DFT results

formula & method & result \\
\hline
body-centered cubic Li(100)/C49 ZrSi2(010) interface & r²SCAN+rVV10 & shortest interfacial contact distance 2.57 Å; work function of the film minus that of the substrate -2.36 eV \\
tetragonal MnGa(110)/cubic C(110) interface, fit 2 & r²SCAN+rVV10 & shortest interfacial contact distance 1.96 Å \\
P63/mmc Ho(10-10) on F-43m CdS(110) & r²SCAN+rVV10 & shortest interfacial contact distance 2.60 Å; interfacial dipole -0.892 eV \\
hexagonal SrAg5(0001)/rhombohedral NaNO3(0001) interface & r²SCAN+rVV10 & shortest interfacial contact distance 2.24 Å; interfacial dipole 0.131 eV \\
orthorhombic Ni2Si(100)/tetragonal PtS(101) interface & r²SCAN+rVV10 & shortest interfacial contact distance 2.19 Å; interfacial dipole -0.429 eV \\
face-centered cubic Al(110)/orthorhombic V2MoO8(010) interface & r²SCAN+rVV10 & shortest interfacial contact distance 1.87 Å; interfacial dipole -1.83 eV \\
P4/mbm Hf3Ge2(110) on Immm CsS(011), fit 2 & r²SCAN+rVV10 & shortest interfacial contact distance 2.49 Å \\
orthorhombic Hf3AlN(001)/hexagonal InGaO3(0001) interface & r²SCAN+rVV10 & shortest interfacial contact distance 2.02 Å; interfacial dipole -0.407 eV \\